{"formula": "monoclinic zirconium dioxide", "case": "complex of a lanthanum atom occupying a zirconium lattice site and a hydrogen interstitial defect (La(Zr)–H(i)), charge +1, spin 1/2, about C1 symmetry, nucleus: Zr with 7 O at 2.01 to 2.37 Å, 2.13 Å from the atom with the most spin", "xc": "PBEsol on HSE06 geometries", "remark": "a lower, rearranged state exists; the isotropic part lacks core polarization", "⁹¹Zr anisotropic hyperfine coupling constant b (A∥ = a + 2b) [MHz]": -1.56}